DFT results

With MACE-MPA-0 (machine-learned potential), we obtain for Sn3Sr2BaO9 (P-3m1) a compression modulus of 137 GPa.

With DFT-PBE, we obtain for the (1 0 0) sodium iron arsenide surface (P4/nmm) (film thickness 3.9 Å) (remark: doubtful) an E_surf of 0.92 J m-2.

Calculations on ordered Ta1.5Nb0.5O5 (Amm2) with RPBE (remark: doubtful: it includes the strain energy of another functional's geometry) yield a heat of formation of -2.67 eV/atom.

With WC, we obtain for lanthanum titanium trioxide (R-3c) an average DOS within approximately ±0.4 eV of the Fermi level of 0.433 states/eV per atom.